Compound; Case; Theory; Remark; log10 of the rate constant (s⁻¹) for reaction from the adsorbed state at 100 °C; log10 of the rate constant (s⁻¹) for reaction from the adsorbed state at 200 °C; log10 of the rate constant (s⁻¹) for reaction from the adsorbed state at 300 °C; log10 of the rate constant (s⁻¹) for reaction from the adsorbed state at 400 °C
Si(100)-2×1 surface with one OH and one H per dimer and all OH groups aligned on one side of the row; reaction O-H* + MgCp2 → O-Mg(C5H5)* + CpH (first ligand exchange), A_cell = 1.18 nm²; transition-state theory on HSE06-D3(BJ)//r²SCAN+rVV10 with a ωB97M-V cluster correction; "r2SCAN+rVV10 missed its lab check on barriers; a higher saddle may lie on the way"; 9.0; 9.8; 10.4; 10.8